[r²SCAN] Ti4Nb3In (P4/mmm, no. 123): mean atoms-in-molecules (AIM) charge on Ti = 0.82 e, mean atoms-in-molecules (AIM) charge on Nb = -0.70 e, mean atoms-in-molecules (AIM) charge on In = -1.17 e
[r²SCAN+rVV10] C20H18O8 (P-1, no. 2): mean atoms-in-molecules (AIM) charge on C = 0.33 e, mean atoms-in-molecules (AIM) charge on H = 0.16 e, mean atoms-in-molecules (AIM) charge on O = -1.18 e
[r²SCAN+U] Rb2PbCoO4 (I-4, no. 82): mean atoms-in-molecules (AIM) charge on Rb = 0.84 e, mean atoms-in-molecules (AIM) charge on Pb = 1.81 e, mean atoms-in-molecules (AIM) charge on Co = 1.34 e, mean atoms-in-molecules (AIM) charge on O = -1.21 e
[r²SCAN] Ti4CrCo3 (P4/mmm, no. 123): mean atoms-in-molecules (AIM) charge on Ti = 1.22 e, mean atoms-in-molecules (AIM) charge on Cr = -0.93 e, mean atoms-in-molecules (AIM) charge on Co = -1.32 e
[r²SCAN+U] Ni3Cr2Ti(PO4)6 (R3, no. 146): mean atoms-in-molecules (AIM) charge on Ni = 1.52 e, mean atoms-in-molecules (AIM) charge on Cr = 2.01 e, mean atoms-in-molecules (AIM) charge on Ti = 2.46 e, mean atoms-in-molecules (AIM) charge on P = 3.90 e, mean atoms-in-molecules (AIM) charge on O = -1.43 e
[r²SCAN+rVV10] Ga2SnGeS6 (Fdd2): mean atoms-in-molecules (AIM) charge on Ga = 1.30 e, mean atoms-in-molecules (AIM) charge on Sn = 1.14 e, mean atoms-in-molecules (AIM) charge on Ge = 1.38 e, mean atoms-in-molecules (AIM) charge on S = -0.85 e
[r²SCAN] Mg2TaNbN4 (P2/m, no. 10): mean atoms-in-molecules (AIM) charge on Mg = 1.73 e, mean atoms-in-molecules (AIM) charge on Ta = 2.31 e, mean atoms-in-molecules (AIM) charge on Nb = 2.06 e, mean atoms-in-molecules (AIM) charge on N = -1.96 e
[r²SCAN] Sc3Au2In2 (Cmmm, no. 65): mean atoms-in-molecules (AIM) charge on Sc = 1.47 e, mean atoms-in-molecules (AIM) charge on Au = -1.20 e, mean atoms-in-molecules (AIM) charge on In = -0.99 e
[r²SCAN+rVV10] TlHfSe2F (P21/m, no. 11): mean atoms-in-molecules (AIM) charge on Tl = 0.70 e, mean atoms-in-molecules (AIM) charge on Hf = 2.27 e, mean atoms-in-molecules (AIM) charge on Se = -1.11 e, mean atoms-in-molecules (AIM) charge on F = -0.76 e
[r²SCAN] BeSiAsP (Cc, no. 9): mean atoms-in-molecules (AIM) charge on Be = 1.59 e, mean atoms-in-molecules (AIM) charge on Si = 1.78 e, mean atoms-in-molecules (AIM) charge on As = -1.49 e, mean atoms-in-molecules (AIM) charge on P = -1.88 e
[r²SCAN] ScAg5Zn2 (Amm2, no. 38): mean atoms-in-molecules (AIM) charge on Sc = 1.55 e, mean atoms-in-molecules (AIM) charge on Ag = -0.32 e, mean atoms-in-molecules (AIM) charge on Zn = 0.03 e
[r²SCAN] Ti4FeIr3 (I4/mmm): mean atoms-in-molecules (AIM) charge on Ti = 1.48 e, mean atoms-in-molecules (AIM) charge on Fe = -0.48 e, mean atoms-in-molecules (AIM) charge on Ir = -1.82 e
[r²SCAN] Pd6ZnAs2 (C2/m, no. 12): mean atoms-in-molecules (AIM) charge on Pd = -0.15 e, mean atoms-in-molecules (AIM) charge on Zn = 0.61 e, mean atoms-in-molecules (AIM) charge on As = 0.16 e
[r²SCAN] AgVWO6 (P-31c, no. 163): mean atoms-in-molecules (AIM) charge on Ag = 0.92 e, mean atoms-in-molecules (AIM) charge on V = 2.33 e, mean atoms-in-molecules (AIM) charge on W = 3.10 e, mean atoms-in-molecules (AIM) charge on O = -1.06 e
[r²SCAN+U] ferric orthophosphate (P-1, no. 2): mean atoms-in-molecules (AIM) charge on Fe = 2.01 e, mean atoms-in-molecules (AIM) charge on P = 3.89 e, mean atoms-in-molecules (AIM) charge on O = -1.48 e
[r²SCAN+rVV10] C6H5NS4 (P21/c, no. 14): mean atoms-in-molecules (AIM) charge on C = -0.04 e, mean atoms-in-molecules (AIM) charge on H = 0.11 e, mean atoms-in-molecules (AIM) charge on N = -1.33 e, mean atoms-in-molecules (AIM) charge on S = 0.25 e
[r²SCAN+rVV10] SrSbSe3 (P212121): mean atoms-in-molecules (AIM) charge on Sr = 1.51 e, mean atoms-in-molecules (AIM) charge on Sb = 0.99 e, mean atoms-in-molecules (AIM) charge on Se = -0.83 e
[r²SCAN] Ti8FeGa2 (Immm, no. 71): mean atoms-in-molecules (AIM) charge on Ti = 0.75 e, mean atoms-in-molecules (AIM) charge on Fe = -2.36 e, mean atoms-in-molecules (AIM) charge on Ga = -1.82 e
[r²SCAN] CaAgGe2 (P21/m, no. 11): mean atoms-in-molecules (AIM) charge on Ca = 1.41 e, mean atoms-in-molecules (AIM) charge on Ag = -0.26 e, mean atoms-in-molecules (AIM) charge on Ge = -0.57 e
[r²SCAN+U] uranium(V) oxide (C2/c, no. 15): mean atoms-in-molecules (AIM) charge on U = 2.89 e, mean atoms-in-molecules (AIM) charge on O = -1.16 e
[r²SCAN] MgIr2Si2 (I4/mmm, no. 139): mean atoms-in-molecules (AIM) charge on Mg = 1.61 e, mean atoms-in-molecules (AIM) charge on Ir = -2.64 e, mean atoms-in-molecules (AIM) charge on Si = 1.84 e
[r²SCAN] Y12Pd6Bi (Im-3, no. 204): mean atoms-in-molecules (AIM) charge on Y = 1.26 e, mean atoms-in-molecules (AIM) charge on Pd = -2.11 e, mean atoms-in-molecules (AIM) charge on Bi = -2.08 e
[r²SCAN] Ca3CuAl4 (Pmmn, no. 59): mean atoms-in-molecules (AIM) charge on Ca = 1.34 e, mean atoms-in-molecules (AIM) charge on Cu = -1.95 e, mean atoms-in-molecules (AIM) charge on Al = -0.52 e
[r²SCAN] MgAu4Zn2Sn (R-3m, no. 166): mean atoms-in-molecules (AIM) charge on Mg = 1.65 e, mean atoms-in-molecules (AIM) charge on Au = -0.84 e, mean atoms-in-molecules (AIM) charge on Zn = 0.51 e, mean atoms-in-molecules (AIM) charge on Sn = 0.68 e